First-principles data

According to HSE06 hybrid DFT, an arsenic vacancy defect (Vac_As) in GaAl2As3 (space group Cc) (4a site at (0.37, 0.42, 0.12)) has a (-1/-2) level relative to the valence band maximum of 1.84 eV, a (-1/-2) level's depth below the conduction band minimum of 0.24 eV, a (-2/-3) level relative to the valence band maximum of 1.97 eV and a (-2/-3) level's depth below the conduction band minimum of 0.11 eV.
At the HSE06 hybrid DFT level, a sulfur substitutional on nitrogen (S_N) in orthorhombic Ta3N5 (Wyck. 8f, x/a = 0, y/b = 0.05, z/c = 0.12) shows a (+1/0) level relative to the valence band maximum of 2.24 eV and a (+1/0) level's depth below the conduction band minimum of 0.00 eV.
According to HSE06 hybrid DFT, a boron vacancy defect (Vac_B) in Ag2GaBO4 (space group I-4) has a (+1/0) level relative to the valence band maximum of 0.16 eV, a (+1/0) level's depth below the conduction band minimum of 1.91 eV, a (0/-1) level relative to the valence band maximum of 1.25 eV, a (0/-1) level's depth below the conduction band minimum of 0.83 eV, a (-1/-2) level relative to the valence band maximum of 1.61 eV and a (-1/-2) level's depth below the conduction band minimum of 0.46 eV.
According to HSE06 hybrid DFT, an oxygen–oxygen defect pair (O_i–O_i) in low quartz (SiO2) has a (+1/0) level relative to the valence band maximum of 0.82 eV, a (+1/0) level's depth below the conduction band minimum of 6.96 eV, a (0/-1) level relative to the valence band maximum of 4.24 eV, a (0/-1) level's depth below the conduction band minimum of 3.54 eV, a (-1/-2) level relative to the valence band maximum of 5.23 eV and a (-1/-2) level's depth below the conduction band minimum of 2.55 eV.
According to r2SCAN with HSE06 band edges, hydrogen at an interstitial site (H_i) in corundum-type Mg4Nb2O9 has a (+1/-1) level relative to the valence band maximum of 3.82 eV and a (+1/-1) level's depth below the conduction band minimum of 1.46 eV.
At the r2SCAN+rVV10 with HSE06 band edges level, an arsenic substitutional on selenium (As_Se) in AgGaP2Se6 (space group P-31c) shows a (0/-1) level relative to the valence band maximum of 0.84 eV and a (0/-1) level's depth below the conduction band minimum of 0.52 eV.
At the HSE06 hybrid DFT level, a fluorine substitutional on oxygen (F_O) in MgHgO2 (space group R-3m) shows a (+1/0) level relative to the valence band maximum of 2.05 eV, a (+1/0) level's depth below the conduction band minimum of 1.16 eV, a (0/-1) level relative to the valence band maximum of 2.81 eV and a (0/-1) level's depth below the conduction band minimum of 0.40 eV.
According to r2SCAN with HSE06 band edges, an antimony vacancy defect (Vac_Sb) in BaBiSbO6 (space group P-31c) has a (+3/+2) level relative to the valence band maximum of 0.81 eV, a (+3/+2) level's depth below the conduction band minimum of 2.55 eV, a (+2/+1) level relative to the valence band maximum of 1.42 eV, a (+2/+1) level's depth below the conduction band minimum of 1.94 eV, a (+1/0) level relative to the valence band maximum of 2.28 eV and a (+1/0) level's depth below the conduction band minimum of 1.08 eV.